Within r²SCAN, ZnGeSe3 (space group R-3) is found to have a volume of 23 Å³ per atom. Co$_7$Ga (space group Fm$\bar{3}$m) was studied in PBEsol, where its DOS near E$_F$ (about ±0.2 eV) equals 1.440 states/eV per atom, its spin polarisation in the vicinity of the Fermi level equals -68.95 %, its Hill-averaged shear modulus G$_H$ equals 84.99 GPa, its Hill-averaged Young's modulus equals 226.2 GPa, its stiffness matrix element C11 equals 285.4 GPa and its stiffness matrix element C12 equals 190.6 GPa. Within r²SCAN, Cd$_6$TiO$_8$ (space group Fm$\bar{3}$m) is found to have a volume of 13 Å³ per atom. MnNi5 (space group Cmmm) was studied in HSE06 (remark: without LO-TO splitting), where its highest optical phonon frequency at Γ equals 277 cm-1. CSe (space group Pnma) (under 1 GPa) was studied in DD-r²SCANH, where its computed lowest direct band-gap energy E$_{dir}$ equals 3.776 eV. Within PET-OMat-S (machine-learned potential), HfTaV$_4$ (space group F$\bar{4}$3m) (remark: without LO-TO splitting) is found to have a highest optical phonon frequency at Γ of 308 cm-1. Within r²SCAN, Ba2SiS4 (space group Ama2) is found to have a lattice parameter along the a axis of 10.15 angstrom, a b of 10.66 angstrom, a lattice constant c of 7.409 angstrom, a density of 3.572 g cm⁻³ and an avg. NN distance r$_{NN}$ of 2.384 angstrom. Experiment gives Ba2SiS4 (orthorhombic, Pnma) a density of 3.936 g/cm³ (single crystal, X-ray density). Tl$_6$Si$_5$ (space group R$\bar{3}$c) was studied in HSE06, where its volume equals 26 Å³ per atom. TiNbAs (space group P4/nmm) was studied in PET-OMAD-S (machine-learned potential), where its lowest ω$_{opt}$(Γ) (< 0 if imaginary) equals 96.90 cm-1. Cu$_2$ZnCdV$_2$O$_8$ (space group C2/m) was studied in r²SCAN+D3(BJ), where its volume equals 12 Å³ per atom. Tl$_2$SBr$_5$Cl (space group I4mm) was studied in LAK, where its computed E$_g$ equals 1.6 eV. Within HSE06, Co2AlSi (space group Fm-3m) is found to have a lowest ω$_{opt}$(Γ) (< 0 if imaginary) of 257.3 cm-1.